Calculated properties

r2SCAN+rVV10 gives HCl adsorbed on fluorinated bixbyite Y2O3(111), with 9.3 F per nm² (coverage 0.52 per nm², intact) (remark: one of several forms of this termination; at best metastable, as a reacted form is lower in r2SCAN+rVV10; a bond of the surface opens) a shortest bond from adsorbate Cl to surface Y of 2.89 Å, a shortest H-bond distance r(H···F), adsorbate Cl-H donor of 1.21 Å and a largest-magnitude change in Cl-H bond length on adsorption (signed) of 0.190 Å.